crystal  case  method  remark  base-10 logarithm of the reaction probability per incident gas molecule at 300 °C, if not blocked by the layer
MoOCl3* → MoCl3* + O* on Mo(110) precovered with 10.7 O/nm²  1.12 nm² cell  harmonic transition-state theory on RPBE//rev-vdW-DF2  the layer has a lower arrangement that the search missed; the barrier may be far too high, as the path may not begin at the reactant's lowest pose; the layer rearranges into a higher form than its reference, and a lower one may exist; only an estimate, as no saddle converged; may be too fast, as any rise to the separated fragments isn't counted  -17.8
cleavage of adsorbed SiH3N(CH3)2 to adsorbed SiH2N(CH3)2 plus adsorbed H on Ru/Si-terminated CsCl-type RuSi(110) precovered to 4.1 N(CH3)2 per nm²  0.97 nm² cell  harmonic transition-state theory on RPBE//rev-vdW-DF2  the surface itself rearranges; the layer rearranges into a higher form than its reference, and a lower one may exist; an earlier saddle may be higher; may be too fast, as any rise to the separated fragments isn't counted  -12.7